Computed values

[r2SCAN+rVV10] α-cristobalite SiO2(101) with a single-silanol density of 4.9 nm⁻², band of the bend of OH bonded to Si (mixed with the bend of CH bonded to two C and Ru; 2 modes per cell) at the reacting site after the step O-H* + Ru(EtCp)(dmpd) → O-Ru(EtCp)* + Hdmpd (dmpd = 2,4-dimethylpentadienyl), lateral cell size 1.6 nm² (remark: the product may have lower forms): share of the named motion in the band = 44 %